First-principles data

formula & symmetry & system & theory & workfunction [eV] \\
\hline
IrRhPd & P-3m1 & (10-10) surface, 9.4 Å film & DFT-r2SCAN & 5.1 \\